Calculations on the Al-P complex formed by replacing two Ru atoms with one Al and one P in hexagonal Ru (P6₃/mmc) (96-site supercell, pair separation 4.61 Å, lattice-site separation 4.69 Å, 2 common host neighbors) with r2SCAN meta-GGA (remark: this method missed its lab check on indium's pairs in Cu and Ag; the interaction reaches far, so further shells and periodic images may matter) yield a binding energy (positive for attraction) of 0.056 eV. With RPBE on rescaled r2SCAN geometries, we obtain for Cl on one Mo site paired with F displaced from the center of a second, vacant Mo site in cubic Mo (Im3̄m) (periodic simulation cell of 108 sites) (remark: the same calculation in r2SCAN missed its lab check on indium's pairs in Cu and Ag; may include binding to the vacancy beside F; the two sharing one site, which wasn't tried, may be lower; the interaction reaches far, so further shells and periodic images may matter) a binding energy of the lowest-energy configuration found (positive = attractive) of 1.593 eV.